When Ag4AlCu3 (space group I4/mmm, #139) is calculated with EAM (force field) (remark: without LO-TO splitting), the maximum zone-center phonon frequency (no LO-TO splitting) is 263 cm-1.
When CScTeY (space group P63mc, #186) (in the YScCSe lattice) is calculated with PET-OMAD-S (machine-learned potential), the incompressibility is 140 GPa.
We ran DFT-r2SCAN on Ca3O7V2 (space group I4/mmm, #139) and found that its density ρ is 4.022 g/cm3, its average nearest-neighbour interatomic distance is 2.024 Å, its unit cell dimension a is 3.779 Å, its cell length c is 19.32 Å and its average distance from the Ca site to its first coordination shell is 2.610 Å.
We ran DFT-PBEsol on YHf4Fe5 (space group P4/mmm) and found that its average DOS within approximately ±0.2 eV of the Fermi level is 0.352 states/eV per atom.